Simulation summary

formula	symmetry	system	theory	result
Fe2Mn	No. 69	-	MEAM (force field)	bulk modulus B 162 GPa
PbSrH2O2ClBr	No. 156	+1.6% uniaxial strain along [11-20]	HSE06 hybrid DFT	mean atomic volume 19.8 A^3/atom
Ga2BaB2Se7	No. 155	-	r2SCAN meta-GGA	mean atomic volume 32.9 A^3/atom
V2NbIr3	P4/mmm	-	rev-vdW-DF2	calculated band gap 0.00 eV